Computed values

At the r2SCAN+rVV10 level, Sc3Hf4Ge6Te (Pmmn) shows an average surface energy γ_avg of the Wulff particle of 0.57 J/m2, a relative area of the most exposed facet family in the Wulff construction of 68 %, a flatness of the crystal's equilibrium form of 4.32, an elongation of the crystal's equilibrium form of 1.03, a Wadell sphericity of the Wulff polyhedron of 0.64 and a nanoparticle formation energy (size 5 nm) of -0.723 eV atom⁻¹.
According to DFT (r2SCAN), SnMo6Se8 (R-3) has a K_0 of 64 GPa.
According to DFT (r2SCAN), tetragonal NaNi₂Si₂ (I4/mmm, #139) has a K_0 of 100 GPa.
At the r2SCAN+U level, orthorhombic sodium cuprate(III) (Pnnm, #58) shows a K_0 of 74 GPa.
At the hybrid DFT (HSE06) level, orthorhombic indium(I) tetrafluoroborate (Pnma, #62) shows a theoretical smallest direct gap of 5.29 eV and a theoretical band gap in the presence of spin-orbit coupling of 5.24 eV.
According to hybrid DFT (HSE06), tetragonal Cu₂CdHfS₄ (I4̄, #82) has a theoretical E_gap of 2.46 eV.
According to HSEsol, triclinic TlMg₃Zn₈Te₁₂ (P1, #1) has a theoretical band gap in the presence of spin-orbit coupling of 0.92 eV and a decomposition energy (negative if stable) of 43 meV per atom.
According to DFT (r2SCAN), tetragonal Zr₄MnBi₂ (I4/mcm, #140) has an E_f of -0.41 eV atom⁻¹.
At the DFT (r2SCAN) level, hexagonal Sr₄Ag₃As₄ (P6₃/mmc, #194) shows a theoretical E_gap of 0.00 eV.
At the DFT (r2SCAN) level, rhombohedral Y₂Ru₃Ir(202̄5) surface (R3̄m, #166) shows an E_vac − E_F of 3.49 eV.
At the DFT (r2SCAN) level, cubic Fe₂₀Ga₃B₆ (Fm3̄m, #225) shows an E_f of -0.14 eV atom⁻¹.
According to DFT (r2SCAN), tetragonal HfNbSi (I4/mmm, #139) has a modulus of rigidity (G) of 66 GPa and a Young's modulus of elasticity of 174 GPa.
According to DFT (r2SCAN), tetragonal MnNi (P4/nmm, #129) has a magnetization M of 0.00 μB per atom.
At the r2SCAN+rVV10 level, hexagonal KAc₃Te₄ (P6₃/mmc, #194) shows a ρ of 6.56 g/cm³, a decomposition energy (negative if stable) of 13 meV per atom, a cohesive energy (E_coh) of 4.56 eV atom⁻¹ and a N(E_F) of 0.40 per eV per atom.
At the r2SCAN+rVV10 level, monoclinic NaInSn₂Se₂S₄ (C2/m, #12) shows a modulus of rigidity (G) of 20 GPa and a Young's modulus of elasticity of 49 GPa.
At the G₀W₀@r2SCAN level, cubic K₄Na₄Tl₃InAl₄F₂₄ (P4̄3m, #215) shows a theoretical G₀W₀ gap of 7.73 eV.